Formula, Symmetry, Theory, Elastic constant (C11) [GPa], Elastic constant (C12) [GPa], Elastic constant (C13) [GPa], Elastic constant (C33) [GPa], Elastic constant (C44) [GPa], Elastic constant (C14) [GPa]
Mn2FeTi3P6O24, R3, r2SCAN+U, 218, 94.5, 85.6, 191, 48.1, -2.1